DFT results

CsAlC2S3O3 [P1] by mTASK (remark: doubtful) => harmonic mean of the directional hole effective masses 1.323 mₑ